formula; symmetry; case; method; remark; result
individual Au adatom at the Ag(111) B-step with triangular microfacets; -; -; transition-state theory on RPBE with r2SCAN+rVV10's prefactor; "the same calculation in r2SCAN+rVV10 missed its lab check on barriers; the prefactor is assumed, and may be tenfold off"; "rate per path of descending the step by exchange (25 °C) 9.8e+08 s⁻¹; rate per path of descending the step by exchange (100 °C) 4.1e+09 s⁻¹; rate per path of descending the step by exchange (250 °C) 2.1e+10 s⁻¹; rate per path of descending the step by exchange (400 °C) 5.1e+10 s⁻¹"
OSG (SiCOH) with one methyl group per Si atom (modeled as Si22C22O33H66); -; reaction Si-O + CH3OH → Si-OCH3 + H-O of one molecule with one Si-O bond, one bond selected for low E_TS, r = 1.64 Å, θ(Si–O–Si) = 127°, nearest neighbors of attacked Si: 3 O and 1 C, of leaving O: 2 Si; transition-state theory on r2SCAN+rVV10; "not checked against measurements; the glass is a bond-switching model; no tunnelling or back reaction"; log10 of the prefactor in s⁻¹ (including the zero-point term, 900 °C) 11.6
zinc-blende gallium(III) arsenide; No. 216; Ru replacing Ga; HSE06 hybrid DFT; unreliable, as a larger cell changes the relaxation energy greatly; relaxation energy (electron capture at charge +1) 0.20 eV
O vacancy in the vicinity of the a-Al2O3/a-HfO2 interface; -; at a depth of 5.5 Å in amorphous HfO2 from interface 1, 3-fold coordinated by Hf; HSE06 hybrid DFT; one site in one model; "net spin moment (charge state +2) 0.00 μB; shortest distance across the vacancy, Hf-Hf (charge state +2) 3.86 Å"
monoclinic HfO2; P21/c; Y on Hf's site next to interstitial H, charge +1, spin 1/2, about C1 symmetry, nucleus: Hf with 7 O at 2.04 to 2.23 Å, 2.14 Å from the atom with the most spin; r2SCAN on HSE06 geometries; the isotropic part lacks core polarization; "isotropic ¹⁷⁷Hf hyperfine coupling a -17.2 MHz; axial ¹⁷⁷Hf hyperfine coupling b (A∥ = a + 2b) -0.65 MHz"
supported Mg_2 cluster on 1L PtSe2 (1T polytype); -; most favorable adsorption geometry found, cluster unreacted with the surface; rev-vdW-DF2; the same calculation in r2SCAN+rVV10 missed its lab check; "binding energy per atom against isolated adatoms (positive if bound) -0.02 eV; energy to detach one atom as an isolated adatom -0.04 eV; energy per atom relative to the bulk metal 0.59 eV; binding energy per atom against free atoms (positive if bound) 0.79 eV"
amorphous indium gallium zinc oxide with an atomic ratio of In:Ga:Zn = 3:1:1; -; O atom (bonded to 3 In at 2.02 to 2.18 Å), no defects, quench #5; r2SCAN meta-GGA; "such values missed their lab check; a learned potential made the glass"; "quadrupole coupling C_Q of ¹⁷O 2.97 MHz; field-gradient asymmetry η 0.26"
zinc-blende Si0.5Ge0.5; -; Co replacing Si, an ordered alloy, charge 0, spin 1/2, about C3v symmetry, nucleus: Ge with 3 Si at 2.39 to 2.41 Å and 1 Co at 2.40 Å, 2.4 Å from the atom with the most spin, mean of 3 alike; PBEsol on HSE06 geometries; "another electronic state than HSE06's; may be spin-contaminated"; net spin on the atom (in its Voronoi cell) -0.006 electrons
(0001) surface of fluorinated α-Al2O3, 10.2 F atoms/nm²; -; reaction Al* + 3 F* + 2 NMe3(g) → Al vacancy + AlF3(NMe3)2(g) at a top Al atom (originally bonded to 3 F and 3 O), reconstructed surface, 1.37 nm² cell; ωB97M-V//r2SCAN+rVV10; "not checked against measurements; the surface has many rebuilt forms, and lower ones may exist"; overall reaction energy per atom removed 1.54 eV
Ge(111), with one H on each top Ge atom; -; etch step (*Ge)SiBr3 → *GeBr + SiBr2(g) (SiBr2 leaving), 1.25 nm² cell; HSE06-D3(BJ)//r2SCAN+rVV10 with a ωB97M-V cluster correction; "r2SCAN+rVV10 missed its lab check on barriers; the saddle may be that of another motion"; "activation barrier 1.75 eV; reverse barrier (from the adsorbed products) 0.26 eV; overall barrier (largest rise from any state to a later one, desorption included) 1.98 eV"
polar Pca2₁ phase of HfO2 with 6.25 cat.% Sc and compensating vacancies on 1.56% of O sites; -; (111) film, -2% biaxial strain, Hf30Sc2O63 SQS cell, homogeneous polarization switching with polar and spacer layers interchanged; GGA-PBEsol; "the same calculation in r2SCAN+rVV10 missed its lab check; real films switch at far lower fields"; "intrinsic coercive field from the path's steepest slope (forward) 13.4 MV/cm; intrinsic coercive field from the path's steepest slope (backward) 11.7 MV/cm"
Ga-Zn-O in the amorphous phase (Ga:Zn at. ratio 2:1); -; "O atom (bonded to 2 Ga and 1 Zn; 3.83 Å from the defect) at an O vacancy holding one H (charge +1; as H on metal; the missing O was bonded to 3 Ga; nearest metals Ga at 1.8 Å, Ga at 1.9 Å, Ga at 2.8 Å, Ga at 3.5 Å and Ga at 3.7 Å)"; HSE06 on r2SCAN geometries; "such values missed their lab check; a learned potential made the glass; includes a lasting rearrangement of the glass"; quadrupole coupling C_Q of ¹⁷O 5.57 MHz
NH3-mediated Ge–Si bond hydrolysis in GeH(SiH3)2–SiH3 (SiGe cluster model) in water; -; 3 extra explicit H2O, [etchant] = 1 M, direct route, no adduct; PBE0-D3(BJ)/SMD//B3LYP-D4; this method missed its lab check; "Gibbs energy of the reactant complex relative to the separated reactants (25 °C) 24.4 kJ/mol; Gibbs energy of the first transition state relative to the separated reactants (Ge-O forms, Ge-Si breaks and H transfer, 25 °C) 166.0 kJ/mol; Gibbs energy of the intermediate relative to the separated reactants (with the bond broken and a new group on the center, 25 °C) 148.5 kJ/mol; Gibbs energy of the second transition state relative to the separated reactants (H transfer, 25 °C) 151.5 kJ/mol; Gibbs energy of the product complex relative to the separated reactants (25 °C) 52.5 kJ/mol"
4H-SiC; P63mc; Al on Si's site next to F on C's site, in its lowest form at each charge; DD-r2SCAN; not checked against measurements; "relaxation volume (charge +2, Fermi level at the valence band top) 6.4 Å³; relaxation volume (charge +2, Fermi level at the conduction band bottom) 7.3 Å³; slope of the formation energy with tensile biaxial strain in the (001) plane (charge +2, Fermi level at the valence band top) -214 meV/%; slope of the formation energy with tensile strain under uniaxial stress along [100] (charge +2, Fermi level at the valence band top, minimum over orientations) -112 meV/%; slope of the formation energy with tensile strain under uniaxial stress along [100] (charge +2, Fermi level at the valence band top, maximum over orientations) -60 meV/%"
HfZrO4; Pc; C on O's site next to W on Hf's site, polar orthorhombic phase, Hf and Zr in alternate (001) planes, charge -1, spin 1/2, on the O site with 1 Hf and 2 Zr at a mean 2.11 Å, about C1 symmetry, nucleus: W with 1 C at 1.79 Å and 5 O at 2.02 to 2.35 Å, part of the defect and with the most spin; DD-PBE0 on HSE06 geometries; "transition-metal guests' couplings missed their lab check; much of the isotropic part may be the PAW potential's error; the PAW potential made test molecules' isotropic parts too large; the orbital term is left out, and may be large; the isotropic part lacks core polarization"; isotropic ¹⁸³W hyperfine coupling a -196 MHz
half-monolayer (2×1) phase of O in triply coordinated sites on Mo(110); -; Cl atom (bonded to Hf, and to Mo of the surface) of intact adsorbed HfCp2Cl2, coverage 0.89 × 10¹⁴ cm⁻²; PBEsol ΔSCF on r2SCAN+rVV10 geometries; its lab check passed, but had no case like this; core-level Cl 2p3/2 binding energy (from the Fermi level, calibrated to one measured line) 198.83 eV
(010) surface of α-MoO3 with 10.8 HBr per nm² adsorbed on the clean surface; -; reaction HBr(g) → HBr(surface, split or whole), 1.29 nm² slab cell; HSE06//r2SCAN+rVV10; "not checked against measurements; a rebuilt layer, which a real surface needn't reach; the slab may be too thin"; "mean reaction energy (from zero up to this coverage) -0.20 eV; mean reaction energy (from 7.0 per nm² up to this coverage) -0.05 eV"
β-Si3N4(0001) with 6.0 NH2 and 6.0 NH per nm²; -; reaction N-H* + SnCl4 → N-SnCl3* + HCl (first ligand exchange), 1.50 nm² cell; HSE06-D3(BJ)//r2SCAN+rVV10; r2SCAN+rVV10 missed its lab check on barriers; "activation barrier (from the adsorbed state) 1.23 eV; transition-state energy (relative to the separated reactants) -0.09 eV; reverse barrier (from the adsorbed products) 0.06 eV; overall barrier (largest rise from any state to a later one, desorption included) 1.30 eV"
vacancy-compensated Tb-doped HfO2 in the antipolar Pbca structure, 12.5% Tb on cation sites, 3.12% V_O on O sites; -; zero stress, one Hf28Tb4O62 special quasirandom structure (SQS); GGA-PBEsol; not checked against measurements; "shortest edge of the pseudocubic cell 5.045 Å; middle edge of the pseudocubic cell 5.111 Å; longest edge of the pseudocubic cell 5.246 Å"
α-PdCl2(110); -; reaction Pd* + Cl* + Hhfac(g) → Pd(hfac)* + HCl(g) at a top Pd atom (originally bonded to 4 Cl), 1.55 nm² cell; HSE06-D3(BJ)//r2SCAN+rVV10; not checked against measurements; reaction energy of the ligand's uptake 1.48 eV
Ga-Zn-O in the amorphous phase (Ga:Zn at. ratio 1:1); -; "O atom (bonded to 2 Ga and 1 Zn; 2.95 Å from the defect) at an O vacancy holding two H (charge 0; as two H on metals; the missing O was bonded to 1 Ga and 2 Zn; nearest metals Ga at 1.8 Å, Zn at 2.0 Å, Zn at 2.1 Å, Zn at 2.8 Å and Zn at 3.7 Å)"; r2SCAN meta-GGA; "such values missed their lab check; a learned potential made the glass; the sign means little, as η is near 1"; "quadrupole coupling C_Q of ¹⁷O 5.19 MHz; field-gradient asymmetry η 0.91"
diamond cubic elemental silicon; No. 227; pair made of Au on a lattice site and Cr in an interstitial position, spin magnetic moments of 2 and 3 μB in charge states +1 and 0, respectively; DD-r2SCAN; "may be a broken-symmetry spin state; from an extrapolated curve; such barriers missed their lab check, and real ones can be far lower"; classical capture barrier from the configuration-coordinate curves (electron capture at charge +1) 2.03 eV
InGaZnO4 (R3m) with Se on 11.1% of the Ga sites (1.4×10²¹ cm⁻³); -; crystal with Ga and Zn in separate layers, periodic array of neutral dopants, at the undoped r2SCAN lattice, lowest competing form, site symmetry m; r2SCAN meta-GGA; not checked against measurements; "energy relative to the preferred form with site symmetry m 0.14 eV; mean nearest-neighbor distance of Se 2.094 Å; shortest nearest-neighbor distance of Se 1.840 Å; longest nearest-neighbor distance of Se 2.288 Å; displacement of Se from the lattice site 0.32 Å; magnetic moment per dopant 1 μB"
CHC(C)NH2(ads) → CHC(C)NH(ads) + H(ads) on CoSi2(110) with mixed Co/Si termination; -; -; RPBE//rev-vdW-DF2; not checked against measurements; reaction energy (each species adsorbed separately) -0.12 eV
amorphous indium gallium zinc oxide with an atomic ratio of In:Ga:Zn = 5:1:6; -; "Zn atom (bonded to 4 O; 3.73 Å from the defect) at interstitial H (charge -1; as H on metal; nearest metals Zn at 1.6 Å, Zn at 1.9 Å, In at 2.0 Å, Zn at 2.2 Å and In at 3.4 Å)"; LAK on r2SCAN geometries; "such values missed their lab check; a learned potential made the glass; usually not the lowest form at this charge"; quadrupole coupling C_Q of ⁶⁷Zn 15.3 MHz
SiO2(101) (α-cristobalite, single SiOH: 4.9 nm⁻²); -; "Cl atom (in Cl2HOV; bonded to V; one of 2 alike) of the adsorbed product of the step O-VCl3* + H2O → O-VCl2(OH)* + HCl (earlier: VCl4 binds at O-H and loses Cl as HCl), coverage 0.61 × 10¹⁴ cm⁻²"; r2SCAN on r2SCAN+rVV10 geometries; the product may have lower forms; "Bader charge of Cl (ground state) -0.50 e; Bader charge of Cl (with the core hole, counting its charge) 0.13 e; adsorbate's gain of Bader electrons with the core hole (which overstates the charge transfer) 0.18; range of the initial-state Cl 2p3/2 shifts over the like atoms (highest less lowest) 0.24 eV"
(010)-oriented β-Ga2O3 with a hydroxylated surface, 5.8 terminal and 5.8 bridge-bonded OH per nm²; -; "reaction O-InEt2* + H2O → O-InEt(OH)* + C2H6 (co-reactant's ligand exchange; following O-H* + InEt3 → O-InEt2* + C2H6; the grafted In is bonded to one O and two OH of the surface), in-plane supercell area 1.37 nm²"; r2SCAN+rVV10; the saddle covers only a later part of the step; lower bound on the transition state's imaginary frequency 1051 cm-1
ordered In0.75Al0.25As; No. 215; vanadium replacing In, ordered alloy; DD-RSH-CAM; this method missed its lab check; "highest stable charge 0.00 e; lowest stable charge -1 e"
amorphous In-Zn oxide (In:Zn = 1:5); -; "Zn atom (bonded to 4 O; 3.23 Å from the defect) at an O vacancy holding one H (charge -1; as H on metal; the missing O was bonded to 1 In and 3 Zn; nearest metals Zn at 1.6 Å, Zn at 1.9 Å, In at 2.1 Å, Zn at 2.5 Å and Zn at 3.1 Å)"; r2SCAN meta-GGA; "such values missed their lab check; a learned potential made the glass; it may ionize in a larger cell; metals trap two of the electrons, and in HSE06 such forms are almost never as stable as charge +1"; "quadrupole coupling C_Q of ⁶⁷Zn -15.8 MHz; field-gradient asymmetry η 0.65"
Si dangling bond backed by N_2O, with added Br, in the interface region of Si4O5N2 on a Si(001) substrate; -; 1.9 Å from interface 1 on the amorphous Si4O5N2 side; HISS; "one site in one model; shallow levels aren't counted; a lower structure may be missing"; stable charge across the gap of Si 0.00 e
wurtzite gallium(III) nitride; No. 186; pair made of Be replacing Ga and a N monovacancy, charge +2, atom: Be with 3 N at 1.69 to 1.70 Å, part of the defect; r2SCAN ΔSCF; such values missed their lab check, which had only other elements; core-level Be 1s binding-energy shift (relative to Be on Ga's site at charge -1) 1.28 eV
MoO2I2 + SiHCl3 → MoO2(SiCl3)I + HI (silylation, gas phase); -; -; ωB97M-V//ωB97X-D3(BJ); -; "Eckart tunneling factor at the highest transition state (100 °C) 1.1; Eckart tunneling factor at the highest transition state (200 °C) 1; Eckart tunneling factor at the highest transition state (300 °C) 1; Eckart tunneling factor at the highest transition state (400 °C) 1"